[r2SCAN] CaFe4Sb12 skutterudite, (111) surface plane: specific surface energy = 0.86 J m⁻²
[r²SCAN, quasi-harmonic to first order] larnite (Ca2SiO4): direction-averaged linear expansion coefficient αL(300 K) computed with the r2SCAN functional = 12.1 ppm/K, r2SCAN average linear TEC in the range 300–1000 K = 13.6 ppm/K, r2SCAN Grüneisen parameter γ at 300 K = 1.56, isochoric temperature derivative of pressure at 300 K from r2SCAN = 3.82 MPa/K [lab value: linear thermal expansion coefficient = 14.36 10⁻⁶/K (β, 298 to 1273 K)]
[r2SCAN] orthorhombic PrTl2 (space group Cmmm, orthorhombic): bulk modulus = 51 GPa
[r2SCAN] rhombohedral InCr3Tc2Se8 (space group R-3m, rhombohedral): magnetization M = 0.00 Bohr magnetons per atom
[r2SCAN] HfPd (space group Cmcm): bulk modulus = 160 GPa
[r2SCAN] monoclinic Hf8C2N3 (space group C2/m, monoclinic): plasma energy ħω_p (r2SCAN) = 3.04 eV, r2SCAN resistivity of a square wire of width 8 nm at 300 K = 56.8 μΩ·cm, electron-phonon resistivity at 77 K in the Ziman approximation = 7.46 μΩ·cm, Drude relaxation time at 300 K (r2SCAN) = 10.1 fs, r2SCAN phonon-limited TCR at 300 K = 0.402 % per K, resistivity anisotropy ρ_max/ρ_min (r2SCAN) = 1.65
[r2SCAN] orthorhombic Y3AlO6 (space group Cmc21, orthorhombic): ε(0) = 13.3
[r2SCAN] Sc4GeTe4 (space group C2/m): bulk modulus = 48 GPa
[r2SCAN] orthorhombic Sc3IrSi3 (space group Pnma, orthorhombic): density ρ = 5.73 g/cm3, decomposition energy (negative if stable) = -14 meV per atom, cohesive energy of the solid = 5.78 eV/atom, DOS at the Fermi level = 0.48 per eV per atom
[r2SCAN] tetragonal ordered BeTe0.75Se0.25 (space group P-4m2, tetragonal): r2SCAN-BTE phonon thermal conductivity at 300 K, maximised over all directions = 44.29 W/m·K
[G₀W₀@r²SCAN] trigonal Sb2Br9 (space group P-3m1, trigonal): band narrowing at EF from r2SCAN to G0W0 = -19 %, r2SCAN+G0W0 occupied QP bandwidth = 4.12 eV, quasiparticle renormalization factor Z at EF from G₀W₀ on top of r²SCAN = 0.54
[HSE06] NiO (space group Fm-3m): mean free path above which phonons carry half of the heat at 300 K (Boltzmann transport, HSE06) = 165.3 nm, HSE06 four-phonon scattering fraction for heat-carrying modes at 300 K = 10 %